Calculated properties

r2SCAN predicts that tetragonal Sr2MgAu4Al3 intermetallic (P-4m2) has a superconducting critical temperature T_c at μ* = 0.10 of 1.9 K and a superconducting critical temperature T_c at μ* = 0.16 of 0.82 K.
r2SCAN gives orthorhombic Ca2PdZn2 intermetallic (Immm) a superconducting critical temperature T_c at μ* = 0.10 of 0.64 K and a superconducting critical temperature T_c at μ* = 0.16 of 0.11 K.
PBEsol with spin–orbit coupling gives SrAu2Si2 (I4/mmm) a superconducting critical temperature T_c at μ* = 0.10 of 0.81 K and a superconducting critical temperature T_c at μ* = 0.16 of 0.18 K.
r2SCAN gives hexagonal Ti3Rh2In3 intermetallic (P-62m) a superconducting critical temperature T_c at μ* = 0.10 of 0.00 K and a superconducting critical temperature T_c at μ* = 0.16 of 0.00 K.
r2SCAN predicts that hexagonal scandium hafnium boride ScHfB4 (P6/mmm) has a superconducting critical temperature T_c at μ* = 0.10 of 0.00 K and a superconducting critical temperature T_c at μ* = 0.16 of 0.00 K.
r2SCAN predicts that cubic magnesium titanium nitride MgTi3N (Pm-3m) has a superconducting critical temperature T_c at μ* = 0.10 of 0.46 K and a superconducting critical temperature T_c at μ* = 0.16 of 0.00 K.
r2SCAN gives rock-salt ScP (Fm-3m) a superconducting critical temperature T_c at μ* = 0.10 of 0.00 K and a superconducting critical temperature T_c at μ* = 0.16 of 0.00 K.
r2SCAN gives Heusler YAu2In a superconducting critical temperature T_c at μ* = 0.10 of 2.3 K and a superconducting critical temperature T_c at μ* = 0.16 of 1.3 K.
r2SCAN gives Zr2PdCu3In2 (P-4m2) a superconducting critical temperature T_c at μ* = 0.10 of 0.00 K and a superconducting critical temperature T_c at μ* = 0.16 of 0.00 K.
r2SCAN predicts that tetragonal lanthanum copper phosphide LaCu4P3 (P4/nmm) has a superconducting critical temperature T_c at μ* = 0.10 of 0.00 K and a superconducting critical temperature T_c at μ* = 0.16 of 0.00 K.
r2SCAN predicts that cubic Li2MgIn intermetallic (Fm-3m) has a superconducting critical temperature T_c at μ* = 0.10 of 0.43 K and a superconducting critical temperature T_c at μ* = 0.16 of 0.00 K.
r2SCAN predicts that cubic Laves phase SrPd2 (Fd-3m) has a superconducting critical temperature T_c at μ* = 0.10 of 0.00 K and a superconducting critical temperature T_c at μ* = 0.16 of 0.00 K.
r2SCAN gives orthorhombic LaZn4 intermetallic (Cmcm) a superconducting critical temperature T_c at μ* = 0.10 of 1.8 K and a superconducting critical temperature T_c at μ* = 0.16 of 0.65 K.
PBEsol with spin–orbit coupling predicts that orthorhombic SrAu2Al5 intermetallic (Immm) has a superconducting critical temperature T_c at μ* = 0.10 of 0.37 K and a superconducting critical temperature T_c at μ* = 0.16 of 0.00 K.
PBEsol with spin–orbit coupling predicts that tetragonal BaMg2Au2 intermetallic (I4/mmm) has a superconducting critical temperature T_c at μ* = 0.10 of 0.00 K and a superconducting critical temperature T_c at μ* = 0.16 of 0.00 K.
r2SCAN gives trigonal platinum monoboride (P-3m1) a superconducting critical temperature T_c at μ* = 0.10 of 0.00 K and a superconducting critical temperature T_c at μ* = 0.16 of 0.00 K.